1. Ba2TiGeO6 [Pm-3m], (210) surface: r²SCAN+rVV10 (remark: may be polar) surface energy 1.43 J/m²
2. sodium oxide Na₂O₂ [P-62m], (10-11) surface plane: PBEsol surface energy 0.63 J/m²
3. bismuth copper chloride BiCuCl₄ [P2₁/c], (100) surface plane: r2SCAN surface energy 0.07 J/m²
4. elpasolite Cs2NaScBr6 [Fm-3m], (210) surface: r²SCAN+rVV10 surface energy 0.31 J/m²